Formula & Symmetry & System & Functional & Remark & Result \\
\hline
Mo$_{3}$Ta$_{3}$W$_{2}$ & Pmmm & +1% biaxial strain in the (001) plane & MACE-MPA-0 (machine-learned potential) & - & strain energy E$_{s}$ 5.479 meV/atom; mean biaxial stress (tension positive) 5.173 GPa \\
FeRh$_{2}$S$_{4}$ & P-1 & +1% uniaxial strain along [001] & PET-OMat-S (machine-learned potential) & - & strain energy E$_{s}$ 0.684 meV/atom; uniaxial normal stress (compression negative) 1.288 GPa \\
AgInGa5 & P4/mmm & +2.4% biaxial strain in the (110) plane, other dimensions held & PET-OMat-S (machine-learned potential) & doubtful: it relaxed to a cell whose proportions differ from the given one's by over 8% & strain energy E$_{s}$ 6.615 meV/atom; mean biaxial stress (tension positive) 1.913 GPa \\
wurtzite cadmium(II) selenide & - & +4.5% shear strain between [11-20] and [0001] & CHGNet 0.3.0 (machine-learned potential) & - & strain energy E$_{s}$ 1.368 meV/atom; shearing stress 0.272 GPa \\
Cu$_{2}$MgN$_{4}$W & I-42m & +3% uniaxial strain along [100] & PET-MAD-S 1.6 (machine-learned potential) & - & strain energy E$_{s}$ 3.345 meV/atom; uniaxial normal stress (compression negative) 3.016 GPa \\
BCo$_{2}$Fe & Pnma & -1.2% biaxial strain in the (010) plane & PET-OMat-S (machine-learned potential) & - & strain energy E$_{s}$ 2.556 meV/atom; mean biaxial stress (tension positive) -3.606 GPa \\
ordered Ta$_{0.625}$Nb$_{0.375}$ & P4/mmm & +0.75% biaxial strain in the (001) plane & PBEsol & doubtful & strain energy E$_{s}$ 1.216 meV/atom \\
ordered Hf$_{0.75}$Zr$_{0.25}$PdGe & Pm & -1% biaxial strain in the (001) plane & HSE06 & - & strain energy E$_{s}$ 3.241 meV/atom; mean biaxial stress (tension positive) -3.091 GPa \\